First-principles data

crystal  symmetry  case  functional  remark  result
RhYC  P42/mmc, tetragonal  -  r2SCAN  -  density of states within about 0.2 eV of the Fermi level 0.475 states/eV per atom; shear modulus (Hill average) 60.14 GPa; Young's modulus (Hill average) 158.5 GPa; elastic constant C11 404.0 GPa; elastic constant C12 83.09 GPa; elastic constant C13 73.91 GPa
NiPt2Ru5  R-3m, rhombohedral  -  r2SCAN  -  density of states within about 0.2 eV of the Fermi level 1.162 states/eV per atom; spin polarisation near the Fermi level -14.13 %; largest spin moment on one atom 1.163 μB
NbTiSb  I4/mmm, tetragonal  -  HSEsol+SOC  -  density of states within about 0.2 eV of the Fermi level 0.499 states/eV per atom; energy relative to the I4mm structure -54.22 meV/atom
SnSeTe  C2/m  -  r2SCAN  doubtful: the average over energy may be far from the value at the Fermi level itself, and can even change the other way  density of states within about 0.2 eV of the Fermi level 0.371 states/eV per atom
BiFePb2O6  Fm-3m, cubic  in the unit cell of Ba2FeBiO6  PBEsol  -  density of states within about 0.2 eV of the Fermi level 0.163 states/eV per atom; spin polarisation near the Fermi level -83.95 %; largest spin moment on one atom 2.456 μB
SnGe3S4  Pmmm, orthorhombic  under 0.5 GPa  LDA  -  density of states within about 0.2 eV of the Fermi level 0.038 states/eV per atom
TiZr3C2Ge2  P3m1, trigonal  -  r2SCAN  -  density of states within about 0.2 eV of the Fermi level 0.373 states/eV per atom; shear modulus (Hill average) 92.27 GPa; Young's modulus (Hill average) 230.5 GPa; elastic constant C11 262.7 GPa; elastic constant C12 82.69 GPa; elastic constant C13 105.2 GPa
Fe3Si2  R-3m  -  r2SCAN  -  density of states within about 0.2 eV of the Fermi level 0.555 states/eV per atom; spin polarisation near the Fermi level -12.65 %; largest spin moment on one atom 2.050 μB
NiCo2Mo3Si3  P3m1, trigonal  under uniaxial strain of +2% in the [1-100] direction, other dimensions fixed  WC  -  density of states within about 0.2 eV of the Fermi level 0.604 states/eV per atom
1T-tantalum diselenide  -  -  LDA  -  density of states within about 0.2 eV of the Fermi level 0.546 states/eV per atom; mean Fermi velocity 4.995 10⁵ m/s; shear modulus (Hill average) 39.69 GPa; Young's modulus (Hill average) 97.13 GPa; elastic constant C11 167.5 GPa; elastic constant C12 34.12 GPa
MoTiAs2  Pmc21, orthorhombic  -  MS-B86bl  -  density of states within about 0.2 eV of the Fermi level 0.406 states/eV per atom
Sn4Cu2Ag  C2/m, monoclinic  in the unit cell of NiCu2Sn4  BEEF-vdW  -  density of states within about 0.2 eV of the Fermi level 0.345 states/eV per atom
W2GaC  P63/mmc  -  LDA  -  density of states within about 0.2 eV of the Fermi level 0.543 states/eV per atom
Zr4O2SbS  P-6m2, hexagonal  -  WC  -  density of states within about 0.2 eV of the Fermi level 0.509 states/eV per atom
V3Co7  C2/m  +1% biaxial strain in the (100) plane  SCAN+rVV10  -  density of states within about 0.2 eV of the Fermi level 0.839 states/eV per atom
Pb2Mg5SrO  Cm, monoclinic  -  LDA  -  density of states within about 0.2 eV of the Fermi level 0.304 states/eV per atom